1. yttrium(III) selenide (Y2Se3) in Fddd, #70: HSE06+D3 cell volume per atom 27 Å³ per atom
2. O12Ru3Sr4 in R-3, #148: r2SCAN cell volume per atom 12 Å³ per atom
3. Zn4Ti3Ge3O16 in R32: r2SCAN cell volume per atom 11 Å³ per atom
4. Ni2Sb4Te4Th5 in I-4, #82: r2SCAN+rVV10 cell volume per atom 28 Å³ per atom
5. BeCu2S2Se2Si in C2, #5: HSE06 cell volume per atom 18 Å³ per atom
6. B12C12Li11 in P-31m, #162: r2SCAN cell volume per atom 8 Å³ per atom
7. La2GaAlN4 in Pbca: r2SCAN cell volume per atom 14 Å³ per atom
8. CaN16O24UZr22 in Pmm2, #25: r2SCANh cell volume per atom 14 Å³ per atom